| Compound | Symmetry | System | Theory | Remark | Result |
|---|---|---|---|---|---|
| zinc-blende cadmium(II) telluride | F-43m, cubic | Ge(Cd) center | DD-RSH-CAM | - | zero-phonon energy for electron capture at a centre of charge +1 0.98 eV; reorganisation energy λ for electron capture by a centre of charge +1 0.34 eV; average vibrational quantum for electron capture by a centre of charge +1 16 meV; lower bound on the Huang–Rhys factor S for electron capture in charge state +1 21.1; classical CC-diagram barrier to nonradiative electron trapping by a defect of charge +1 0.31 eV; E_em (radiative e⁻ capture, initial charge +1) 0.64 eV |
| cubic nickel disilicide | Fm-3m, cubic | free-standing 1.24 nm thick (111) film, 12 atomic layers, both faces Si-terminated and cut 0.78 Å above the next Ni layer, with 8 N atoms/nm² adsorbed in an ordered layer on the top face, 300 K, current along [1-21] | RPBE on rescaled r2SCAN geometries | not checked against measurements | G_ball/W (ΔE_F = -0.2 eV) 7.23 G₀/nm; G_ball/W (ΔE_F = -0.1 eV) 7.11 G₀/nm; G_ball/W (ΔE_F = +0.1 eV) 7.99 G₀/nm; G_ball/W (ΔE_F = +0.2 eV) 8.30 G₀/nm |
| zinc-blende gallium monoarsenide | - | B(Ga)–As(Ga), charge +1, Cs symmetry, local vibrational mode: the 2nd highest of 3 | DFT-r2SCAN | - | kinetic energy distribution (KED) fraction for the B atom in the defect 0.93; fractional contribution to the mode's kinetic energy from the larger contributor of 2 arsenic atoms 2.17 Å from the defect's boron 0.03; KE(As)/KE(mode) for As at 2.17 Å from defect B (lower ratio of 2 such atoms) 0.02; tilt of the defect B atom's oscillation direction away from ⟨110⟩ 1 deg |
| hydroxylated α-Al2O3(0001) surface with 15.3 bridging OH groups per nm² | - | band of the O-H stretch of OH bonded to two Al (the higher in wavenumber of 2 such; 3 modes per cell) at the reacting site before the step Ru(chd)(CO)3 → Ru(chd)(CO)2* + CO (chd = 1,3-cyclohexadiene), 1.4 nm² cell | r2SCAN+rVV10 | such values missed their lab check in r2SCAN+rVV10 | ω_harm (intensity-weighted mean) 3865 cm⁻¹; anharmonic frequency (Morse estimate) 3678 cm⁻¹; harmonic frequency with H replaced by D 2813 cm⁻¹ |
| W | Im-3m | ordered alloy with Sn on 1 of 16 W sites, neutral W15Sn cell of symmetry Pm-3m, in tension along [100], other stresses relaxed | DFT-r2SCAN | - | transverse strain along [010] at 15% tensile strain -4.8 %; transverse strain along [010] at 17.5% tensile strain -5.7 %; transverse strain along [010] at 20% tensile strain -6.8 % |
| Hf | P63/mmc | interstitial F at the I2 stacking fault on (0001) | DFT-r2SCAN | - | nearest-neighbour distance of F at the lowest-energy site in the fault 2.296 angstrom; nearest-neighbor distance of F far from the fault 2.335 angstrom; relaxation volume at a bulk-like site far from the fault plane 6.0 Å³ |
| zinc-blende SiGe | F-43m, cubic | Fe(Si) center, an ordered alloy, charge 0, spin 2, about C3v symmetry, nucleus: Si with 4 Ge at 2.39 to 2.40 Å, 7.86 Å from the atom with the most spin, mean of 6 alike | DD-PBE0 on HSE06 geometries | - | integrated spin magnetization in the atom's Voronoi volume 0.009 electrons |
| non-crystalline In–Ga–Zn oxide with [In]:[Ga]:[Zn] = 3:1:1 | - | O atom (bonded to 3 In and 1 Zn; 3.07 Å from the defect) at an O vacancy holding one H (charge +1; as H on metal; the missing O was bonded to 2 In and 2 Zn; nearest metals Zn at 1.9 Å, Zn at 1.9 Å, In at 2.1 Å, In at 2.5 Å and Zn at 3.7 Å) | DFT-r2SCAN | such values missed their lab check; a learned potential made the glass | ¹⁷O QCC (C_Q) 1.03 MHz; η (EFG) 0.78 |
| monoclinic ZrO2 | P21/c | La on Zr's site next to interstitial H, charge +1, spin 1/2, about C1 symmetry, nucleus: H with 1 O at 0.98 Å, 1 Zr at 2.34 Å and 1 La at 2.86 Å, part of the defect, 3.98 Å from the atom with the most spin | DD-PBE0 on HSE06 geometries | a lower, rearranged state exists | ¹H isotropic hyperfine coupling constant -0.01 MHz; ¹H anisotropic hyperfine constant b (A∥ = a + 2b) 0.86 MHz; integrated spin magnetization in the atom's Voronoi volume 0.000 electrons |
| tetragonal zirconium(IV) silicate | I4_1/amd, tetragonal | v(O)–Al(Si), charge +2, spin 1/2, about C1 symmetry, nucleus: O with 1 Si at 1.62 Å and 2 Zr at 2.18 to 2.28 Å, 2.45 Å from the atom with the most spin | PBEsol on HSE06 geometries | the sign means little, as η is near 1 | ¹⁷O quadrupolar coupling constant C_Q -2.45 MHz |
| amorphous HfO2 on amorphous SiO2 | - | Hf atom (bonded to 6 O at 2.03 to 2.22 Å; 4.9 Å from the defect's centre; 3.2 Å into the amorphous HfO2 from the interface) at interstitial O (charge 0; 0.7 Å into the amorphous SiO2 from the interface) in a stack | HSE06 ΔSCF | atoms' shifts narrowly missed their lab check; one small model of the interface; includes a wider rearrangement of the stack; atoms move off their sites; the frozen core made Hf's shifts 21% too large in test molecules | Hf 4f core-level shift relative to the same atom in the defect-free structure -0.04 eV |
| amorphous GaZnO_x (Ga/Zn = 1/5) | - | Zn atom (bonded to 4 O; 3.34 Å from the defect) at an O vacancy holding two H (charge 0; as two H on metals; the missing O was bonded to 1 Ga and 3 Zn; nearest metals Ga at 1.8 Å, Zn at 2.0 Å, Zn at 2.7 Å, Zn at 2.8 Å and Zn at 3.1 Å) | LAK on r2SCAN geometries | such values missed their lab check; a learned potential made the glass | C_Q(⁶⁷Zn) 14.4 MHz |
| clean Si(001)-2×1, strained by +3.0% in its plane | - | neutral In atom on Si's site, 2.51 nm² cell | HSE06-D3(BJ)//r2SCAN+rVV10 | r2SCAN+rVV10 missed its lab check; a bare dimer is flat rather than buckled in some state; a structure isn't fully relaxed; its electronic state is in doubt; on this stretched face a flat dimer may be lower; the reference has a trapped carrier, so it depends on that one's depth | segregation energy from layer 9 to the surface layer, negative if favorable -1.74 eV; energy of the atom in the third layer between the dimer rows relative to the ninth layer -0.85 eV; layer-9-to-layer-4 segregation energy, inter-row position, negative values favour segregation -0.56 eV; segregation energy from the ninth to the sixth atomic layer, negative if favourable -0.21 eV |
| Re_2 on clean GaN(10-10) | - | lowest form found, unreacted with the surface | rev-vdW-DF2 | the same calculation in r2SCAN+rVV10 missed its lab check; rests on an intact structure that is metastable against reacting with the surface | energy per atom to break the cluster up completely into isolated adatoms on the surface 1.09 eV; ΔE for detaching one adatom to infinite separation on the surface 2.18 eV; energy per atom relative to the bulk metal 3.31 eV; E_b/n relative to isolated gas-phase atoms (positive = bound) 4.78 eV |
| bare (111)-oriented rhodium surface | - | ordered monolayer of the thiol C2H6S (R-SH → RS* + ½ H2, R = ethyl), 5.36 molecules per nm², 1 per cell | BEEF-vdW on rev-vdW-DF2 geometries | not checked against measurements | monolayer formation energy per molecule from the uncoated substrate and the vapor (negative values favorable) -1.52 eV; φ (uncoated substrate) 5.36 eV |
| otherwise H-passivated Si(001)-(2×1) surface | - | band of the rock of GeH3 bonded to Si (mixed with the motion of the slab's own bonds; 2 modes per cell) at the reacting site after the step Ge2H6(g) → GeH3* + GeH3* (at the two atoms of one dimer (bare Si and bare Sn)), 2.4 nm² cell | r2SCAN+rVV10 | not checked against measurements; the product may have lower forms | IR intensity per cell from the dynamic dipole normal to the surface 1.5 km/mol |